According to PET-MAD-S 1.6 (machine-learned potential), Mg2GaGe (Amm2) has a formation energy from the elements of -0.19 eV/atom.

At the r2SCAN level, Co₆N (#162) shows a formation energy from the elements of 0.09 eV/atom.

At the r2SCAN level, Ge3P4 (Fd-3m) shows a formation energy from the elements of 0.27 eV/atom.

According to PET-MAD-S 1.6 (machine-learned potential), Mg3Sc6HfTi2 (Cmmm) has a formation energy from the elements of 0.04 eV/atom.

At the LDA level, HfWIn4 (F-43m) shows a formation energy from the elements of 0.64 eV/atom.

According to optB88-vdW, TaSi (#141) (remark: doubtful: it includes the strain energy of another functional's geometry) has a formation energy from the elements of -0.09 eV/atom.

According to HSE06, LiCu₃TiTe₄ (#215) has a formation energy from the elements of -0.61 eV/atom.

At the TM level, Ca3PdAg2 (P4/mmm) shows a formation energy from the elements of -0.29 eV/atom.